Computed values

cubic barium stannate, -1% uniaxial deformation along [001] | PET-OMat-S (machine-learned potential) | strain energy Es 1.004 meV per atom | uniaxial normal stress (compression negative) -2.211 GPa
rhombohedral BaTiO3 (R3m), -1.2% uniaxial strain along [1-100] | SevenNet-l3i5 (machine-learned potential) | strain energy Es 0.411 meV per atom | uniaxial normal stress (compression negative) -1.027 GPa
WTiSi4 (Amm2, no. 38), +1% uniaxial deformation along [100] | PET-MAD-S 1.6 (machine-learned potential) | strain energy Es 0.637 meV per atom | uniaxial normal stress (compression negative) 1.389 GPa
ordered AlP0.5As0.5 (Cm, no. 8), +1% strain along the [100] axis, no transverse cell relaxation | LAK (remark: doubtful: it includes the strain energy of another functional's geometry) | strain energy Es -1.366 meV per atom